Simulation summary

r2SCAN gives an O atom (bonded to 2 In, 1 Ga and 1 Zn; 3.84 Å from the defect) at an O vacancy (charge +2; the missing O was bonded to 2 In and 2 Ga; nearest metals Ga at 2.0 Å, Ga at 2.3 Å, In at 2.5 Å, In at 2.5 Å and Ga at 3.0 Å) in non-crystalline InGaZnO₄ formed by cooling at 3 kelvin per picosecond (remark: such values missed their lab check; a learned potential made the glass) a C_Q(¹⁷O) of 2.40 MHz and an EFG asymmetry parameter η of 0.53.

r2SCAN gives an O atom (neighbours Ga at 1.89 Å (which has 5 O), Ga at 1.89 Å (4 O), Ga at 1.94 Å (4 O); 2.77 Å from the defect) at an O vacancy (charge +1; the missing O was bonded to 3 Ga; nearest metals Ga at 1.7 Å, Ga at 2.1 Å, Ga at 2.4 Å, Ga at 2.6 Å and Ga at 3.3 Å) in Ga₂O₃ in the amorphous phase (remark: a learned potential made the glass; this form is never the stable one in HSE06) a s-orbital spin population in the atom's PAW sphere of 0.008 electrons and a l = 1 projected spin population in the atom's PAW augmentation sphere of 0.052 electrons.

HSE06 gives P on O's site in alpha-Al2O3 (R-3c) (in its lowest form at each charge) (remark: the supercell may bias an open shell's anisotropy; not checked against measurements) a slope of the defect formation energy versus biaxial strain in the (001) plane (tensile positive) for charge state 0 of -445 meV/%, a dE_f/dε for uniaxial stress ∥ [100] (ε > 0 in tension, q = 0, min. over orientations) of -174 meV/% and a highest slope of formation energy vs. tensile strain among defect orientations, uniaxial stress along [100], charge 0 of -147 meV/%.

HISS gives interstitial F in amorphous Ga-Zn-O with an Ga/Zn atomic ratio of 5/1 (at a site where it rests at charge -1 as a fluoride ion, with F bonded to Ga at 1.94 Å, Ga at 2.02 Å, Fermi level at the conduction band minimum, against ½F2) (remark: a learned potential made the glass; not checked against measurements; one site in one model) a formation energy at charge -1 of -4.19 eV.

r2SCAN predicts that a boron atom occupying an indium lattice site (BIn) in indium phosphide (InP) (in its lowest form at each charge) has a relaxation volume in charge state 0 of -37.3 Å³, a slope of the defect formation energy versus biaxial strain in the (001) plane (tensile positive) for charge state 0 of 144 meV/% and a formation energy change per unit tensile strain under [110] uniaxial stress, defect charge 0 of 72 meV/%.

PBE0-D3(BJ) predicts that the gas-phase reaction [AlH2(NEt2)]2 → 2 AlH2(NEt2) (remark: not checked against measurements) has an enthalpy of dissociation at 298 K of 238.9 kJ mol⁻¹ and a reaction entropy at a temperature of 298 K and a pressure of 1 bar of 219 J/(mol K).

rev-vdW-DF2 predicts that triniobium octabromide (Nb₃Br₈) (R-3m) (remark: open d shells are described poorly without a U) has an ω_max (no LO–TO splitting) of 301 cm^-1, an E_ZPE of 0.028 eV/atom and a molar vibrational entropy at 298 K (per mole of formula units) of 398.2 J/(mol K).

r2SCAN gives the nitrogen-aluminum pair (NO–AlZn) in zinc oxide (ZnO) (charge 0, Cs symmetry, local vibrational mode: the 7th highest of 9, in a phonon gap) (remark: its lab check passed, but had no case like this) a change in harmonic vibrational frequency on ¹⁵N labelling of the ¹⁴N atom of the defect of -1.1 cm^-1.

scalar-relativistic ωB97M-V predicts that the K + Xe system (two neutral atoms in free space) (lowest electronic state found, relative to the separate atoms) (remark: not checked against measurements) has an interatomic potential energy U(r) at r = 1.2 Å of 98.47 eV, an interatomic potential energy U(r) at r = 1.3 Å of 70.67 eV, an interatomic potential energy U(r) at r = 1.4 Å of 52.10 eV, an interatomic potential energy U(r) at r = 1.5 Å of 38.53 eV, an interatomic potential energy U(r) at r = 1.6 Å of 28.80 eV and an interatomic potential energy U(r) at r = 1.8 Å of 16.13 eV.

r2SCAN gives helium trapped by the aluminum vacancy in scandium trialuminide (Al₃Sc) (Pm-3m) (He next to 8 Al and 4 Sc) a He vibrational energy ħω (lowest of three modes, frozen host lattice) of 39 meV, a He LVM energy (middle of 3 modes, fixed host) of 39 meV and a highest He vibrational frequency ħω in the rigid-lattice approximation of 50 meV.

r2SCAN+rVV10 gives La–Ce co-doped polar o-phase Hf₀.₅Zr₀.₅O₂ (Pca2_1) with La on 12.5% and Ce on 6.25% of cation sites, compensated by vacancies on 3.12% of O sites (stress-free, one quasi-random Hf13Zr13La4Ce2O62 cell) (remark: the polar phase is strongly distorted) a mean strain-clamped static permittivity, electronic plus ionic of 26.5, an ε11^S (static, a = long axis) of 23.5, an ε22^S (static) of 26.9 and a static k value along the polar c axis at fixed strain of 29.0.

rev-vdW-DF2//r2SCAN+rVV10 gives MoO2Cl2 adsorbed on a full inhibitor layer of dichlorodimethylsilane (bound by SiMe2Cl2 → SiC2H6* + 2 Cl*; 2.0 per nm²), less one molecule per cell, on bare W(110) (1.48 nm² cell) (remark: not checked against measurements) a ΔE_ads for the molecularly adsorbed state (negative = stable) of -4.40 eV.

transition-state theory on r2SCAN+rVV10 gives one triplet O2 molecule in BPSG dielectric containing three boron and two phosphorus atoms per 14 silicon atoms (represented by Si₂₈B₆P₄O₇₅) (at one cell's bottleneck, in a ring of 9 Si, 2 B and 11 O atoms, centred 2.05 Å from the nearest atom of the undisturbed glass, closest contact O to B 2.48 Å) (remark: not checked against measurements; the glass is a bond-switching model; the search can miss sites where the gas takes an electron or reacts; uncertain by an order of magnitude or more; a real film may be far more permeable) a base-10 logarithm of the gas permeability of that cell in mol/(m·s·Pa) at 25 °C in the dilute limit of -27.6, a base-10 logarithm of the gas permeability of that cell in mol/(m·s·Pa) at 200 °C in the dilute limit of -22.9, a base-10 logarithm of the gas permeability of that cell in mol/(m·s·Pa) at 400 °C in the dilute limit of -20.4 and a base-10 logarithm of the gas permeability of that cell in mol/(m·s·Pa) at 900 °C in the dilute limit of -17.9.

rev-vdW-DF2 predicts that an adlayer of SiF on Si-terminated HfSi(210) (axes b < c < a) (1.07 nm² cell) has a φ (coverage 15.0 nm⁻²) of 6.91 eV and a mean atoms-in-molecules (Bader) net charge per adsorbate at 15.0 per square nanometre of -0.17 e.

r2SCAN+rVV10 gives β-Si₃N₄(0001) terminated by 6.0 OH and 6.0 NH per nm², after substitution of 6.0 OH per nm² by F (1.50 nm² cell) (remark: from a provisional projection; the starting surface has a lower form) a mean F-Si ICOHP for added F bonded to 1 Si of -8.79 eV and an ICOBI_avg (F–Si) for added F with 1 F–Si bonds of 0.65.

rev-vdW-DF2 predicts that MoOCl₃* + AlH₂* → AlH₂Cl* + MoOCl₂* on Mo(110) (remark: this method puts whole depositions too far uphill) has an energy change of the surface reaction, each species adsorbed on its own of -0.14 eV.